Simulation summary

formula; case; method; remark; Zn 2p3/2 BE shift from the substrate signal [eV]
bare amorphous InGaZnO4 substrate; "surface Zn atom (bonded to 3 O, and to Cl of the adsorbate; 1.7 Å below the adsorbate-free surface's top heavy atom) beside intact adsorbed InCl3, coverage 0.86 per nm²"; HSE06 ΔSCF on r2SCAN+rVV10 geometries; "its lab check passed, but had no case like this; one small patch, and a learned potential made the glass"; 0.49